Calculated properties

TiIrSi in Pnma was studied in r²SCAN, where its V/N equals 14.5 Å³ per atom.
HgCdS2 in P3m1 was studied in HSE, where its theoretical smallest direct band-gap energy Eg,dir equals 1.18 eV.
Cs4CaF6 in R-3c was studied in r2SCAN+rVV10, where its theoretical density equals 4.52 g/cm^3, its formation energy with respect to competing phases equals 22 meV/atom and its cohesive energy equals 4.26 eV per atom.
Within r²SCAN, the (010) face of Sr2NbO4 in Cmce is found to have a surface energy γ of 0.84 J m-2.
NaNbS2 in P63/mmc was studied in r2SCAN+rVV10, where its heat of formation equals -1.45 eV per atom.
Within r²SCAN, the (20-21) surface of HfMoP in P-62m is found to have a surface energy γ of 2.44 J m-2.
Zr3WN6 in Cmc21 was studied in the study of doping limits (r2SCAN, against HSE06's band edges), where its E_pin(p-type) − E_VBM equals 1.14 eV and its n-type Fermi-level pinning position below the conduction band edge equals -0.16 eV.
NiMnV4O12 in P-1 was studied in r2SCAN+U, where its V/N equals 11.1 Å³ per atom.
The neutral point defect V_Cu in CuIn2PSe2 in I-4m2 (copper-rich environment) was studied in r2SCAN+rVV10, where its energy of formation equals 0.33 eV.
The (101) face of TiAuAl2 in P4/mmm was studied in r2SCAN+rVV10, where its surface energy γ equals 2.02 J m-2.
Within r2SCAN+rVV10, Hf6NiSb2 in P-62m is found to have an incompressibility of 137 GPa.
The (111) face of PdAl2 in Fm-3m was studied in r²SCAN, where its work function Φ equals 4.13 eV.